Calculated properties

According to PBE0-D3(BJ)//ωB97X-D3(BJ), the gas-phase protolysis of Rh(hfac)(CO)2 by HCOOH to Rh(HCOO)(CO)2 + H(hfac) (Hhfac: hexafluoroacetylacetone (enol), hfac: hexafluoroacetylacetonate) (remark: the same calculation in ωB97M-V missed its lab check on transition metals' reaction enthalpies) has a reaction enthalpy at 298 K of 52.0 kJ/mol.

According to ωB97M-V//ωB97X-D3(BJ), Mo(CH2CHCH2)4 + HCOOH → Mo(CH2CHCH2)3(HCOO) + CH3CHCH2 (gas-phase protonolysis) (remark: this method missed its lab check on transition metals' reaction enthalpies) has a reaction enthalpy at 298 K of -93.5 kJ/mol, a Gibbs energy of reaction at 100 °C and 1 bar of -104.9 kJ/mol, a Gibbs energy of reaction at 200 °C and 1 bar of -107.9 kJ/mol, a Gibbs energy of reaction at 300 °C and 1 bar of -110.9 kJ/mol and a Gibbs energy of reaction at 400 °C and 1 bar of -113.8 kJ/mol.

At the PBE0-D3(BJ)//ωB97X-D3(BJ) level, the gas-phase protolysis ZrCl4 + CH3SH → Zr(CH3S)Cl3 + HCl (remark: the same calculation in ωB97M-V missed its lab check on transition metals' reaction enthalpies) shows a reaction enthalpy at 298 K of 57.2 kJ/mol.

At the ωB97M-V//ωB97X-D3(BJ) level, the gas-phase insertion WOF4 + SiF2 → WO(SiF3)F3 (remark: this method missed its lab check on transition metals' reaction enthalpies) shows a reaction enthalpy at 298 K of -131.9 kJ/mol, a Gibbs energy of reaction at 100 °C and 1 bar of -73.7 kJ/mol, a Gibbs energy of reaction at 200 °C and 1 bar of -57.5 kJ/mol, a Gibbs energy of reaction at 300 °C and 1 bar of -41.3 kJ/mol and a Gibbs energy of reaction at 400 °C and 1 bar of -25.2 kJ/mol.

At the PW6B95-D3(BJ)//ωB97X-D3(BJ) level, the gas-phase ligand exchange Nb((CH3)3CN)(N(CH3)2)3 + Al(CH3)2Cl → Nb((CH3)3CN)(N(CH3)2)2Cl + Al(N(CH3)2)(CH3)2 (remark: not checked against measurements) shows a reaction enthalpy at 298 K of -25.3 kJ/mol.

According to ωB97M-V//ωB97X-D3(BJ), the gas-phase protolysis MgCp2 + N2H4 → Mg(NH2NH)Cp + CpH has a reaction enthalpy at 298 K of 80.0 kJ/mol, a Gibbs energy of reaction at 100 °C and 1 bar of 64.9 kJ/mol, a Gibbs energy of reaction at 200 °C and 1 bar of 60.7 kJ/mol, a Gibbs energy of reaction at 300 °C and 1 bar of 56.5 kJ/mol and a Gibbs energy of reaction at 400 °C and 1 bar of 52.2 kJ/mol.

At the ωB97M-V//ωB97X-D3(BJ) level, the gas-phase protolysis Sc(Me-amd)3 + CH3OH → Sc(Me-amd)2(CH3O) + HMe-amd (HMe-amd: N,N'-dimethylacetamidine, Me-amd: N,N'-dimethylacetamidinate) (remark: this method missed its lab check on transition metals' reaction enthalpies) shows a reaction enthalpy at 298 K of 6.2 kJ/mol, a Gibbs energy of reaction at 100 °C and 1 bar of -14.6 kJ/mol, a Gibbs energy of reaction at 200 °C and 1 bar of -20.3 kJ/mol, a Gibbs energy of reaction at 300 °C and 1 bar of -25.9 kJ/mol and a Gibbs energy of reaction at 400 °C and 1 bar of -31.6 kJ/mol.

According to ωB97M-V//ωB97X-D3(BJ), the gas-phase abstraction NbH3Cp2 + O → NbH2Cp2 + OH (remark: this method missed its lab check on transition metals' reaction enthalpies) has a reaction enthalpy at 298 K of -180.9 kJ/mol, a Gibbs energy of reaction at 100 °C and 1 bar of -192.6 kJ/mol, a Gibbs energy of reaction at 200 °C and 1 bar of -195.7 kJ/mol, a Gibbs energy of reaction at 300 °C and 1 bar of -198.7 kJ/mol and a Gibbs energy of reaction at 400 °C and 1 bar of -201.6 kJ/mol.

At the ωB97M-V//ωB97X-D3(BJ) level, the gas-phase ligand exchange WCl5 + GeH4 → WHCl4 + GeH3Cl (remark: not checked against measurements; strong spin-orbit coupling is left out) shows a reaction enthalpy at 298 K of 13.4 kJ/mol, a Gibbs energy of reaction at 100 °C and 1 bar of 0.0 kJ/mol, a Gibbs energy of reaction at 200 °C and 1 bar of -3.6 kJ/mol, a Gibbs energy of reaction at 300 °C and 1 bar of -7.2 kJ/mol and a Gibbs energy of reaction at 400 °C and 1 bar of -10.8 kJ/mol.

According to r2SCAN-D4//ωB97X-D3(BJ), the gas-phase ligand exchange SiH(N(CH3)2)3 + Al(CH3)3 → SiH(CH3)(N(CH3)2)2 + Al(N(CH3)2)(CH3)2 (remark: not checked against measurements) has a reaction enthalpy at 298 K of -30.5 kJ/mol.

At the PW6B95-D3(BJ)//ωB97X-D3(BJ) level, the gas-phase protolysis WOCl4 + PH3 → WO(PH2)Cl3 + HCl (remark: the same calculation in ωB97M-V missed its lab check on transition metals' reaction enthalpies) shows a reaction enthalpy at 298 K of 55.2 kJ/mol.

According to PBE0-D3(BJ)//ωB97X-D3(BJ), the gas-phase reaction WCl5 + SiH3OH → W(OSiH3)Cl4 + HCl (second reactant: a molecular model of a lone silanol, in its smallest model; surface modeled: silica) (remark: not checked against measurements; strong spin-orbit coupling is left out) has a reaction enthalpy at 298 K of -36.8 kJ/mol.